| Crystal | Symmetry | Method | Bulk modulus B$_0$ [GPa] |
|---|---|---|---|
| NiTeO$_3$ | Pnma | r²SCAN+U+rVV10 | 124 |
| half-Heusler TiRhSb | F$\bar{4}$3m | r2SCAN | 155 |
| CuCd2InS4 | I-42m | r2SCAN | 66 |
| NiAs-type FeSb | - | r2SCAN | 72 |